DFT results

We ran DFT (r2SCAN) on orthorhombic strontium tin oxide (Pnma, no. 62) (remark: doubtful: it includes the strain energy of another functional's geometry) and found that its total-energy difference E − E_Pm-3m is -32.16 meV/atom.
We ran DFT (PBE) on ordered Hf0.25Zr0.75O2 (P-4m2, no. 115) (-3% uniaxial strain along [001], other dimensions held) and found that its calculated VBM–CBM gap is 3.90 eV.
We ran DFT (PBE) on Mg3B2O6 (Pnnm) and found that its E_form is -2.67 eV/atom.
When MoPtS4 (P-3m1, no. 164) is calculated with PBE+D3(BJ), the lattice constant a is 3.238 Å, the cell parameter along the c axis is 23.14 Å, the ρ is 6.627 g/cm³, the mean nearest-neighbor separation is 2.420 Å, the shortest bond length from Pt to its first coordination sphere is 2.402 Å and the maximum distance from Pt to its first-shell neighbors is 2.454 Å.
We ran PBE+U on CaMgSc4Se8 (F-43m, no. 216) and found that its calculated VBM–CBM gap is 1.48 eV.
When RuCu2 (Fm-3m, no. 225) is calculated with DFT (PBEsol) (remark: doubtful), the D(E) averaged from about 0.2 eV below to about 0.2 eV above E_F is 0.651 states/eV per atom and the spin polarization near the Fermi level is -34.71 %.
When ordered In0.5Ga0.5N (P-4m2, no. 115) (+4.5% uniaxial strain along [001]) is calculated with GFN1-xTB (tight binding), the volume per atom is 15.0 Å^3/atom.
When MnFe5Sn2Ge2 (Cm, no. 8) is calculated with RPBE, the D(E) averaged from about 0.2 eV below to about 0.2 eV above E_F is 0.540 states/eV per atom, the spin polarization near the Fermi level is -4.77 % and the maximum spin magnetic moment on a single atom is 2.254 μ_B.
We ran PBE+D3(BJ) on β-gallium monosulfide (-2.25% biaxial strain in the (0001) plane, other dimensions held) and found that its mean nearest-neighbor separation is 2.316 Å, its shortest bond length from S to its first coordination sphere is 2.316 Å and its maximum distance from S to its first-shell neighbors is 2.316 Å.
We ran DFT-LDA on ordered Mg0.75Hg0.25F2 (Pmmm, no. 47) (remark: doubtful; without LO-TO splitting) and found that its highest Γ-point phonon frequency is 632 1/cm.
When ordered WS1.5Se0.5 (P-6m2, no. 187) (P-6m2 order with 15% unlike pairs) is calculated with revPBE (remark: doubtful: it includes the strain energy of another functional's geometry), the energy relative to the P3m1 ordering is 1.675 meV/atom.
We ran rVV10 on PbGeO2 (P4/nmm, no. 129) and found that its calculated E_g (direct) is 1.645 eV.
When MnCoSb6 (C2/m, no. 12) is calculated with DFT (PBEsol), the E_form is -0.09 eV/atom.
We ran optB86b-vdW on PbSnSSe (Pmm2) and found that its E_form is -0.56 eV/atom.
We ran DFT (PBEsol) on Ga2Al2NSb3 (Pm) and found that its volume per atom is 23.6 Å^3/atom.
When PtBrCl (Cc) (+1.5% biaxial strain in the (010) plane) is calculated with rev-vdW-DF2, the volume per atom is 25.7 Å^3/atom.
When Hf2TiP2O (I4/mmm) is calculated with SevenNet-0 (machine-learned potential), the lowest optical-branch frequency at the BZ center (negative for an imaginary mode) is 57.08 1/cm.
When Cu3AsSe4 (I-42m, no. 121) (-0.75% uniaxial strain along [001]) is calculated with PET-OMat-S (machine-learned potential), the energy relative to the unstrained structure is 0.153 meV/atom and the uniaxial stress (tension positive) is -0.296 GPa.
When EuPdSi3 (Cmmm, no. 65) is calculated with PBE+U, the volume per atom is 19.4 Å^3/atom.
We ran DFT (PBEsol) on Ga4N2PAs (Pm) (+1.6% biaxial strain in the (010) plane) and found that its D(E) averaged from about 0.2 eV below to about 0.2 eV above E_F is 0.116 states/eV per atom, its energy relative to the unstrained structure is 5.134 meV/atom and its mean in-plane stress (negative in compression) is 3.068 GPa.
When rhombohedral lanthanum gallium oxide is calculated with DFT-LDA (remark: doubtful: it includes the strain energy of another functional's geometry), the total-energy difference E − E_Pm-3m is -45.91 meV/atom.
When MgZn2O3 (Cc, no. 9) is calculated with SevenNet-l3i5 (machine-learned potential), the energy relative to the Imm2 ordering is 0.062 meV/atom.
When NbP (P-6m2) is calculated with WC, the D(E) averaged from about 0.2 eV below to about 0.2 eV above E_F is 0.254 states/eV per atom, the average electron speed at the Fermi level is 3.149 10⁵ m/s and the total-energy difference E − E_I41md is 9.36 meV/atom.
We ran DFT (PBE) on ordered Mg0.25Zn0.75O (Pmm2, no. 25) and found that its volume per atom is 12.3 Å^3/atom.